First-principles data

1. MnTaWO₆ [P4₂nm]: HSE06 sizes of the largest moments within atomic spheres (Mn) 4.15 μB, sizes of the largest moments within atomic spheres (W) 0.43 μB
2. La4SnPSe2 [P2/m]: r2SCAN+rVV10 elastic constant (C46) 20.2 GPa